First-principles data

Formula  Symmetry  Theory  Remark  TC [K]  Molecular-field ordering temperature [K]  Curie–Weiss temperature [K]  Magnon bandwidth [meV]  Spin-wave stiffness coefficient [meV Å²]  Exchange stiffness A [pJ/m]
TiV4Mn5  P4/mmm  DFT (r2SCAN)  may be wrong, to judge by measurements  2470  3630  -6840  1030  9870  46